Calculated properties

## gaseous Ga(OMe), name: methoxogallium
G0W0@ωB97X-D3(BJ)//ωB97X-D3(BJ) results
binding energy of occupied level 1 (counted from the highest, with levels of like energy grouped): 9.4 eV

## additional I adatom on Al/Ir-terminated IrAl(110) already covered with 4.9 I per nm², A = 1.02 nm²
rev-vdW-DF2 results
shortest bond from adsorbate I to surface Ir: 2.77 Å
shortest bond from adsorbate I to surface Al: 2.82 Å

## α-cristobalite SiO$_{2}$(101) surface with 4.9 single silanol groups per nm², band of the symmetric Sn-N stretch of N bonded to two C and Sn (mixed with the skeletal bend at N bonded to two C and Sn; one mode per cell) at the reacting site after the step O-SiMe3* + Sn(NMe2)4 → O-Sn(NMe2)3* + SiMe3(NMe2) (earlier: SiMe3(NMe2) binds at O-H and loses NMe2 as HNMe2), simulation cell of 1.6 nm²
rev-vdW-DF2 results
remark: such values missed their lab check in r2SCAN+rVV10; the product may have lower forms
harmonic wavenumber: 476 cm-1

## parallel-plate capacitor of wurtzite-type Al$_{0.67}$Sc$_{0.33}$N(0001) with both Pt(111) plates grounded, 8 cation planes thick, ordered alloy with zigzag chains of the rarer cation, fcc Pt strained to fit the film, abrupt single-domain model, polarized from bottom to top, with one added H atom in the layer of cation plane 3 from the bottom, one per 55 Å², neutral cell
PBEsol with a finer k-mesh on r2SCAN+rVV10 geometries results
remark: not checked against measurements
formation energy of the added H (relative to H2 at 0 K, uncorrected): 0.35 eV